Simulation summary

Compound; Case; Method; Remark; Result
N2O adsorption complex on an isolated two-dimensional WSe2 single layer; coverage 0.66 per nm², intact; r2SCAN+rVV10; -; "net Bader charge on the adsorbate -0.02 e; vacuum level shift on adsorption -0.02 eV"
atomic H adsorbed on Al/Ni-terminated NiAl(110) precovered with 2.4 dmap per nm²; 1.64 nm² cell, dmap: 1-dimethylamino-2-propoxide; rev-vdW-DF2; the layer rearranges into a lower form than its reference; "net Bader charge on the adsorbate -0.44 e; work function change on adsorption -0.03 eV; highest harmonic wavenumber of the adsorbate 1221 cm-1"
Al(dmap)(CH3) adsorbed on Al-terminated θ-CuAl2(001) precovered with 3.3 dmap per nm²; 1.83 nm² cell, dmap: 1-dimethylamino-2-propoxide; rev-vdW-DF2; -; "net Bader charge on the adsorbate -0.03 e; work function change on adsorption -0.11 eV; highest harmonic wavenumber of the adsorbate 3042 cm-1"
Cl* on Br-precovered, Si-terminated tetragonal MoSi2(112) (6.5 Br/nm²); 1.24 nm² cell; rev-vdW-DF2; "the surface itself rearranges; the layer has a lower arrangement that the search missed"; "net Bader charge on the adsorbate -0.68 e; work function change on adsorption -0.09 eV; highest harmonic wavenumber of the adsorbate 271 cm-1"
Ir(cyclo-CCHCHCHCH)(CO)2(ads) on Ir(100); -; rev-vdW-DF2; an adsorbate's ring lies on the surface, and has nearly left its metal; "net Bader charge on the adsorbate -0.30 e; work function change on adsorption (one adsorbate per 1.86 nm²) -0.34 eV; highest harmonic wavenumber of the adsorbate 3114 cm-1"
(CH3)3CNH2 adsorbed on the Rh(111) surface precovered with 7.9 × 10^14 CO/cm²; 1.01 nm² cell; rev-vdW-DF2; -; "net Bader charge on the adsorbate 0.38 e; work function change on adsorption -1.28 eV; highest harmonic wavenumber of the adsorbate 3347 cm-1"
CH3O adsorbed on Mo(110) precovered with 7.1 CO per nm²; 1.12 nm² cell; rev-vdW-DF2; -; "net Bader charge on the adsorbate -0.51 e; work function change on adsorption -0.46 eV; highest harmonic wavenumber of the adsorbate 3089 cm-1"
SiH3SiHSiH3* on Ni/Si-terminated NiSi(111) precovered with 2.6 PF3/nm²; 1.16 nm² cell; rev-vdW-DF2; -; "net Bader charge on the adsorbate 0.14 e; work function change on adsorption -0.10 eV; highest harmonic wavenumber of the adsorbate 2198 cm-1"